DFT results

Within GGA-PBEsol, a 2-atom Pt cluster on monolayer MoSe2 (unreacted with the surface) (remark: the same calculation in r2SCAN+rVV10 missed its lab check; the flat form isn't level) is found to have an energy of the heaped or upright form relative to the flat-lying form of 0.48 eV.
Within RPBE, a supported tantalum cluster of 5 atoms on uncovered CoSi2(111) (Si-Co-Si trilayer-terminated) (no reaction with the surface) (remark: the same calculation in r2SCAN+rVV10 missed its lab check; a larger cell may hold a lower, longer shape) is found to have an energy of the heaped or upright form relative to the flat-lying form of -0.05 eV.
a 3-atom Ru cluster on CH3-terminated Si(111), with one CH3 per top-layer Si atom (no reaction with the surface) was studied in GGA-PBEsol (remark: the same calculation in r2SCAN+rVV10 missed its lab check; may include a change of the surface itself; an atom lies within the surface; the lowest form lies wholly beneath the top layer; the two forms lie at unlike depths, so it's no preference of shape; the flat form isn't level), where its energy of the heaped or upright form relative to the flat-lying form equals 11.15 eV.
Mg_6 supported on the 0.25 ML (2×2) phase of hcp-bound O on Ru(0001) (no reaction with the surface) was studied in GGA-PBEsol (remark: the same calculation in r2SCAN+rVV10 missed its lab check; a larger cell may hold a lower, longer shape; rests on an intact structure that is metastable against reacting with the surface), where its energy of the heaped or upright form relative to the flat-lying form equals 1.94 eV.
a 2-atom Bi cluster on hydroxylated monoclinic HfO2(-111), with 2.3 terminal OH and 2.3 bridging OH per nm² (unreacted with the surface) was studied in rev-vdW-DF2 (remark: the same calculation in r2SCAN+rVV10 missed its lab check), where its energy of the heaped or upright form relative to the flat-lying form equals 0.39 eV.
Within rev-vdW-DF2, Nb4 cluster adsorbed on graphene (no reaction with the surface) (remark: the same calculation in r2SCAN+rVV10 missed its lab check) is found to have an energy of the heaped or upright form relative to the flat-lying form of -0.48 eV.
the Au_4 cluster supported on bare rutile TiO2(110) (no reaction with the surface) was studied in HSE06+D3(BJ)//r2SCAN+rVV10 (remark: the same calculation in r2SCAN+rVV10 missed its lab check; depends on the slab's thickness), where its energy of the heaped or upright form relative to the flat-lying form equals 0.56 eV.
Within RPBE, a 6-atom Bi cluster on Al(111) (unreacted with the surface) (remark: the same calculation in r2SCAN+rVV10 missed its lab check) is found to have an energy of the heaped or upright form relative to the flat-lying form of 0.49 eV.
Within rev-vdW-DF2, Zn_4 cluster on monolayer WS2 (no reaction with the surface) (remark: the same calculation in r2SCAN+rVV10 missed its lab check) is found to have an energy of the heaped or upright form relative to the flat-lying form of -0.10 eV.
a supported Pd_4 cluster on W(110) with a half-monolayer (2×1) adlayer of O in 3-fold hollows (no reaction with the surface) was studied in GGA-PBEsol (remark: the same calculation in r2SCAN+rVV10 missed its lab check; a larger cell may hold a lower, longer shape; rests on an intact structure that is metastable against reacting with the surface), where its energy of the heaped or upright form relative to the flat-lying form equals 1.56 eV.
Within GGA-PBEsol, a supported Cu_2 cluster on the θ-TaN(0001) surface with a complete NH layer in the next N positions (no reaction with the surface) (remark: the same calculation in r2SCAN+rVV10 missed its lab check; an idealized termination) is found to have an energy of the heaped or upright form relative to the flat-lying form of 0.22 eV.
Within RPBE, a 3-atom Zn cluster on the bare (001) surface of tetragonal, β-Mo2N-type W2N (no reaction with the surface) (remark: the same calculation in r2SCAN+rVV10 missed its lab check; the surface is metastable, as it has a lower form) is found to have an energy of the heaped or upright form relative to the flat-lying form of 1.11 eV.